## Zn3Rh12Cr in #123
r2SCAN results
net magnetic moment μ: 0.00 μB per atom

## MgSc2La in #99
r2SCAN results
net magnetic moment μ: 0.38 μB per atom